With evGW0@r2SCAN, we obtain for orthorhombic PNS2Cl6 (Immm) a theoretical lowest direct band-gap energy E_dir of 4.646 eV.

With GW (G₀W₀@r2SCAN), we obtain for tetragonal InLaSrO4 (I4mm) a theoretical lowest direct band-gap energy E_dir of 5.370 eV.

Calculations on tetragonal IrSr2H5 (I4mm) with PBE0 yield a theoretical lowest direct band-gap energy E_dir of 1.929 eV.

With LAK, we obtain for tetragonal Ba4SiGe3N8 (P-4) a theoretical lowest direct band-gap energy E_dir of 3.337 eV.